- TaTiAl6 (space group No. 187), neutral point defect Ti_Al (site 1 of 2), cell size N_atoms = 24: DFT (PBEsol) mean density of states in a window of roughly ±0.4 eV centred on E_F 0.589 states/eV per atom
- Cs2PtCl3I3 (space group No. 160): DFT (PBE) ΔH_f -1.12 eV atom⁻¹
- beta-lithium sulfate (space group No. 14), (1 0 0) surface, film thickness 8.1 Å: HSE06@PBE calculated E_g (direct) 7.575 eV
- CdZnCl4 (space group C2/m), sheet, 1 layer: RPBE+D3 calculated band-gap energy 4.27 eV
- K4ZnAsP (space group No. 160): r2SCAN meta-GGA (remark: doubtful) directionally averaged hole effective mass (harmonic mean) 2.379 m_e
- YScInN3 (space group No. 107), neutral point defect V_Sc, cell size N_atoms = 30: vdW-DF-cx (remark: doubtful: the moment doesn't fit the electron count, so bands are partly filled on this k-mesh) net magnetic moment of the simulation cell (spin only) 1.974 μ_B, maximum local spin moment 0.264 μ_B
- WMo2C3 (space group P-6m2), (11-20) surface, 4.3 Å film: DFT-LDA mean density of states in a window of roughly ±0.2 eV centred on E_F 0.706 states/eV per atom
- CeTe, (110) film, about 8 Å thick, with Bi for the outermost Ce: r2SCAN meta-GGA maximum local spin moment 0.860 μ_B
- SrNiO2 (space group No. 63), (0 0 1) surface, film thickness 3.7 Å: r²SCAN+rVV10 maximum local spin moment 1.425 μ_B
- Hf2ZrS2Se4 (space group No. 8): rVV10 directionally averaged hole effective mass (harmonic mean) 0.574 m_e, Voigt–Reuss–Hill shear modulus 23.22 GPa, Hill-averaged Young's modulus 57.42 GPa, Poisson's ratio ν_H in the Hill approximation 0.236
- Mo4S3Te5 (space group No. 8), neutral point defect Te_i, cell size N_atoms = 24: r²SCAN+rVV10 maximum host-atom displacement Δr_max 2.050 Å
- Pb4S2SeTe (space group No. 8), point defect As_S (site 2 of 2), 12.5% As substitution: DFT (PBE) lattice parameter a 14.56 Å, cell parameter along the b axis 4.377 Å, avg. dopant–NN distance (6 neighbors) 3.024 Å
- WNbS2Se2 (space group No. 156): DFT (PBE) mean density of states in a window of roughly ±0.4 eV centred on E_F 0.385 states/eV per atom
- InCu2Sb (space group P-6m2): r²SCAN+rVV10 mean density of states in a window of roughly ±0.2 eV centred on E_F 0.275 states/eV per atom, average v_F 10.35 10⁵ m/s
- LiPdAl2 (space group No. 225), point defect Ag_Li, substitution level 1/8: rSCAN mean density of states in a window of roughly ±0.4 eV centred on E_F 0.204 states/eV per atom
- CuAgAl2Se4 (space group No. 82): DFT (PBEsol) directionally averaged hole effective mass (harmonic mean) 0.341 m_e, highest Γ-point phonon frequency of the simulation cell 361.2 1/cm, mixing enthalpy with respect to I-42d CuAlSe2 and I-42d AgAlSe2 7.818 meV atom⁻¹
- YRu3B2 (space group No. 191), point defect Hf_Y, substitution level 1/6: vdW-DF-cx mean density of states in a window of roughly ±0.4 eV centred on E_F 0.627 states/eV per atom
- In4Ga3As7 (space group No. 1), neutral point defect Ga_As (next to 1 Ga and 3 In), cell size N_atoms = 28: DFT (PBEsol) calculated electronic gap between occupied and empty levels 0.000 eV
- rock-salt titanium carbide, point defect Sc_Ti, substitution level 1/16: revTPSS (remark: doubtful: it includes the strain energy of another functional's geometry) ΔE_sub 1.30 eV
- CrFe2 (space group No. 69), (0 0 1) surface, film thickness 17.8 Å: MEAM (force field) (remark: not the ground state) surface energy per unit area 2.36 J m⁻²
- YAlInN3 (space group No. 156), (11-20) surface, film thickness 6.5 Å: r2SCAN meta-GGA conduction band minimum below the vacuum level 3.65 eV
- Sn2SiGe3 (space group No. 156), neutral point defect Ge_i, cell size N_atoms = 24: DFT-LDA mean density of states in a window of roughly ±0.4 eV centred on E_F 0.210 states/eV per atom
- B2NP, (11-20)-cut slab, thickness: approx. 7 Å, indexing: ordered cell, substitution: As for outermost P: PBEsol+D3 ionization potential (IP) 4.82 eV
- tungsten phosphide (WP) (space group No. 187): DFT (PBEsol) lattice parameter a 3.210 Å, c-axis lattice parameter 3.193 Å, calculated density 12.52 g cm⁻³, ⟨d_NN⟩ 2.446 Å, minimum interatomic distance 2.446 Å; vs experimental value: WP (MnP type, Pnma): density 12.06 g/cm³ (direct density measurement)